First-principles data

- La2NiO4 (I4/mmm), uniaxially strained by +4.5% along [001], zero transverse strain: DFT (PBEsol) (remark: not the ground state; doubtful: two programs disagree under PBEsol) energy relative to the unstrained structure 17.95 meV per atom
- SnSb3 (R-3m), under uniaxial strain of +1% in the [11-20] direction: SevenNet-l3i5 (machine-learned potential) energy relative to the unstrained structure 0.361 meV per atom, uniaxial stress (+ tensile, − compressive) 0.366 GPa
- SrFeCr2O8 (P-3m1), under uniaxial strain of -1% in the [11-20] direction: PET-OMat-S (machine-learned potential) energy relative to the unstrained structure 0.362 meV per atom, uniaxial stress (+ tensile, − compressive) -0.763 GPa
- Mg6CuGa (Amm2), +2.25% shear strain between [100] and [010]: r2SCAN meta-GGA energy relative to the unstrained structure 0.730 meV per atom, shearing stress 0.618 GPa
- BaSrAgBi (F-43m), +1% isotropic strain within the (111) plane: DFT-LDA energy relative to the unstrained structure 1.262 meV per atom, average in-plane normal stress (+ tensile, − compressive) 0.668 GPa
- La2AgAuO4 (P-1), uniaxially strained by +2% along [010], zero transverse strain: r2SCAN meta-GGA energy relative to the unstrained structure 2.568 meV per atom, uniaxial stress (+ tensile, − compressive) 2.498 GPa
- Ca2WSeO8 (P2/c), under uniaxial strain of +1.5% in the [100] direction: PET-OMAD-S+D3(BJ) (machine-learned potential) energy relative to the unstrained structure 0.756 meV per atom, uniaxial stress (+ tensile, − compressive) 1.286 GPa
- Ta2WCo9 (R3m), (10-10) biaxial strain, ε_∥ = +1.5%, ε_⊥ = 0: MACE-MPA-0 (machine-learned potential) energy relative to the unstrained structure 9.033 meV per atom, average in-plane normal stress (+ tensile, − compressive) 7.737 GPa